{"compound": "stannite SnZnAg₂Te₄", "method": "MACE-MPA-0 (machine-learned potential)", "atomic volume [Å3/atom]": 33.2}
{"compound": "ScTa", "space_group": "P4/mmm", "method": "MACE-MPA-0 (machine-learned potential)", "atomic volume [Å3/atom]": 20.2}
{"compound": "GeSiO₄", "space_group": "Cmmm, no. 65", "system": "biaxially strained by -1.5% in the (001) plane", "method": "WC", "atomic volume [Å3/atom]": 8.5}
{"compound": "LiBiHfTiO6", "space_group": "F-43m", "system": "at 3 GPa", "method": "PET-OMat-S (machine-learned potential)", "atomic volume [Å3/atom]": 12.5}
{"compound": "Pd₁₀YNa", "space_group": "P6/mmm, no. 191", "system": "ε_[0001] = -0.8%, uniaxial", "method": "PBEsol", "atomic volume [Å3/atom]": 17.2}
{"compound": "PbCu₂GeSe₄", "space_group": "I4̄, no. 82", "method": "PBEsol", "atomic volume [Å3/atom]": 24.8}
{"compound": "InCoFe₂", "space_group": "P4/mmm, no. 123", "method": "PET-OMat-S (machine-learned potential)", "atomic volume [Å3/atom]": 13.6}
{"compound": "Sn₂SeTe", "space_group": "P4/mmm, no. 123", "system": "biaxially strained by +2.25% in the (100) plane", "method": "LDA", "atomic volume [Å3/atom]": 28.8}
{"compound": "WGeSiO6", "space_group": "P2", "system": "+2% biaxial strain in the (001) plane", "method": "PBE", "atomic volume [Å3/atom]": 16.9}
{"compound": "SnTaS₄", "space_group": "Cmmm, no. 65", "method": "PW91", "atomic volume [Å3/atom]": 23.1}
{"compound": "Cs2PtAuH6", "space_group": "Fm-3m", "method": "SevenNet-l3i5 (machine-learned potential)", "atomic volume [Å3/atom]": 20.1}
{"compound": "Sn₂Cu₃Ag₃", "space_group": "Pmm2, no. 25", "method": "PET-OMat-S (machine-learned potential)", "atomic volume [Å3/atom]": 17.1}